Calculated properties

ordered In0.5Sc0.5N in P4/mmm, Ca_Sc, 1 out of 8; DFT-PBEsol; substitutional energy 2.6 eV
BaCd11 in I41/amd, In substituting for Cd (site 2 of 3), 1 in 22; SevenNet-0 (machine-learned potential); substitutional energy 0.0 eV
molybdenum(VI) oxide-II in P21/m, N_O (site 2 of 3), 1 out of 24; DFT (LDA) (remark: doubtful: it includes the strain energy of another functional's geometry); substitutional energy 4.2 eV
AlGaIn4As6 in P3m1, Si_In (site 3 of 4), 1 out of 12; PET-OMat-S (machine-learned potential); substitutional energy 0.6 eV
scheelite-type calcium selenate, H_O, 1 out of 16; DFT-PBE (remark: doubtful: it includes the strain energy of another functional's geometry); substitutional energy 2.6 eV
WMo3Se2Te6 in Imm2, As substituting for Se, 1 in 4; rVV10; substitutional energy 1.1 eV
Mo3NbS8 in Pmm2, Sb_S (site 1 of 4), 1 out of 16; PBE+D3(BJ); substitutional energy 2.2 eV
ordered Hg0.5Zn0.5S in P3m1, Cd_Hg, 1 out of 9; DFT-PBEsol; substitutional energy -0.9 eV
1T-rhodium ditelluride, P_Te, 1 out of 18; PET-MAD-S 1.6 (machine-learned potential) (remark: doubtful: it includes the strain energy of another functional's geometry); substitutional energy 0.6 eV
ordered CsCl0.5Br0.5 in P4/mmm, S_Br, +1.2% (001) epitaxial strain, dopant fraction 1/8; DFT-PBEsol; substitutional energy 3.2 eV
Al5GaAs6 in P3m1, Zn_Al (site 4 of 5), 1 out of 15; vdW-DF (remark: doubtful: it includes the strain energy of another functional's geometry); substitutional energy 1.5 eV
CdSnF6 in R-3, Ga substituting for Cd, 1 in 4; DFT-r2SCAN; substitutional energy 0.7 eV
palladium silicide (Pd2Si) in P31m, Bi_Si (site 2 of 2), 1 out of 9; r2SCAN+rVV10 (remark: doubtful: it includes the strain energy of another functional's geometry); substitutional energy 3.0 eV
HfMoN2 in P-6m2, B substituting for N, 1 in 18; DFT (LDA) (remark: doubtful: it includes the strain energy of another functional's geometry); substitutional energy 2.3 eV
diniobium carbide (Nb2C) in P-3m1, Ti_Nb, 1 out of 18; DFT-PBE; substitutional energy -0.1 eV
ordered Si0.5Ge0.5 in R-3m, As_Ge (next to 4 Ge), 1 out of 16; PET-OMAD-S (machine-learned potential); substitutional energy 0.4 eV